First-principles data

Q: What does r2SCAN meta-GGA give for CaMg6Zr [P4/mmm]?
A: The zz component of the Ca electric-field-gradient tensor in its principal axis system is -0.65 ×10²¹ V/m², the calcium electric field gradient (EFG) asymmetry parameter is 0.00, the magnitude of e²qQ/h at the Ca site is 0.643 MHz, the position of the highest-frequency peak in the calcium NQR spectrum is 0.138 MHz, the zz component of the Zr electric-field-gradient tensor in its principal axis system is 1.70 ×10²¹ V/m² and the zirconium electric field gradient (EFG) asymmetry parameter is 0.00.

Q: What does r2SCAN meta-GGA give for orthorhombic GaHf2NZr [Cmcm]?
A: The average partial charge on hafnium by Bader partitioning is 1.25 e, the average partial charge on zirconium by Bader partitioning is 1.23 e, the average partial charge on gallium by Bader partitioning is -1.73 e and the average partial charge on nitrogen by Bader partitioning is -2.00 e.

Q: What does r2SCAN meta-GGA give for monoclinic CaLiN3U [P2_1/m]?
A: The electron density-of-states effective mass is 12 m₀, the effective conduction band density of states (300 K) is 1.1e+21 cm⁻³, the energy distance from the lowest conduction band to the next is 0.12 eV, the m_h* is 4.3 m₀, the m*_DOS,h is 6.4 m₀ and the effective density of states for holes at T = 300 K is 4e+20 cm⁻³.

Q: What does r2SCAN meta-GGA give for cubic Ag3AsS4 [P-43n]?
A: The m_e* is 0.24 m₀.

Q: What does r2SCAN meta-GGA give for CuAu2Zn [P4/mmm]?
A: The interband imaginary permittivity ε″ at 3 eV is 7.8 and the interband imaginary permittivity ε″ at 5 eV is 4.9.

Task: estimate the r2SCAN+rVV10 result for monoclinic As2Cu2Se5 [C2/m].
Answer: spectral position of the reflectivity minimum 490 nm and reflectivity at the bottom of the spectral dip 27 %

Q: What does r2SCAN meta-GGA give for tetragonal PtSc2Zn [P4/mmm]?
A: The bulk modulus B is 116 GPa.

Task: estimate the r2SCAN shifted to the HSE06 gap result for zeta-O5V2.
Answer: direct-transition absorption onset at α = 1 × 10⁴ cm⁻¹ 3.28 eV, computed optical absorption onset relative to E_g 0.43 eV, direct-transition absorption onset at α = 10 × 10⁴ cm⁻¹ 3.40 eV, absorption coefficient at 589 nm from direct transitions 0.00 per μm and ideal solar conversion efficiency of a 0.5 micron thick PV cell without phonon-assisted absorption 2.0 %

Q: What does r2SCAN+U give for monoclinic FeMg2O8Ta2 [C2/c]?
A: The computed hydrostatic deformation potential of the lowest direct gap (dE/d ln V) is 4.90 eV, the fractional change in magnetic moment per fractional change in volume is -0.01 and the hydrostatic bulk modulus is 142 GPa.

Task: estimate the r2SCAN meta-GGA result for tetragonal BaInPd2Sn [P4/nmm].
Answer: ω_p 4.23 eV, √⟨v_F²⟩ 5.16 ×10⁵ m/s, ρλ 15.2 ×10⁻¹⁶ Ω m², minimum unscreened plasma frequency 3.44 eV, plasma frequency along the direction where it is highest 4.57 eV and ρλ along the most favorable axis 12.4 ×10⁻¹⁶ Ω m²

Task: estimate the r2SCAN shifted to the HSE06 gap result for orthorhombic CFrNO [Ima2].
Answer: refractive index n (λ → ∞) 1.63, ε_∞ 2.66, real refractive index (589 nm) 1.65, Δn (long-wavelength limit) 0.140, birefringence (λ = 589 nm) 0.149 and Abbe number V_d 53

Task: estimate the r2SCAN meta-GGA result for tetragonal AgBaMgSn2 [I-4m2].
Answer: interband imaginary permittivity ε″ at 3 eV 13 and interband imaginary permittivity ε″ at 5 eV 5.9